First-principles data

When andalusite (Al2O5Si) is calculated with vdW-DF2 (remark: doubtful: it includes the strain energy of another functional's geometry), the formation energy from the elements is -3.22 eV/atom. Experimentally, Al2O5Si (Pnnm) has a formation enthalpy of -2590.3 kJ/mol (andalusite, 298 K).

When LaRuFeSi2 [I-4m2] is calculated with HSE06, the formation energy from the elements is -0.57 eV/atom.

When As2PSbSi2Zn2 [C2, No. 5] is calculated with r2SCAN, the formation energy from the elements is -0.22 eV/atom.

When Pt5Ni4Cu [P4/mmm] is calculated with LDA (remark: doubtful), the formation energy from the elements is -0.08 eV/atom.

When uranous-uranic oxide (U3O8) [P-31m, No. 162] is calculated with BEEF-vdW (remark: doubtful: it includes the strain energy of another functional's geometry), the formation energy from the elements is -2.99 eV/atom. In experiments on U3O8 (Amm2), the formation enthalpy is -3571 kJ/mol, or -3.365 eV/atom (298 K).

When Fe4MgTi [F-43m, No. 216] is calculated with LDA, the formation energy from the elements is -0.21 eV/atom.

When AuGePb2Sr [I4mm, No. 107] is calculated with r2SCAN, the formation energy from the elements is -0.37 eV/atom.

We ran r2SCAN on neptunium phosphide (NpP) [Fm-3m, No. 225] and found that its formation energy from the elements is -1.42 eV/atom.